DFT results

HSE06 run on near-interfacial V_O defect containing 2 added H atoms, a-Al2O3 on a-SiO2, within non-crystalline SiO2, 1.7 Å from interface no. 1 (remark: one site in one model; shallow levels aren't counted; the passivant doesn't stay bonded at the defect; includes a wider rearrangement of the stack) finished: thermodynamically stable charge state with E_F at the valence band maximum of amorphous Al2O3 = 4 e, defect charge state with the Fermi level at the conduction band edge of amorphous Al2O3 = 0.00 e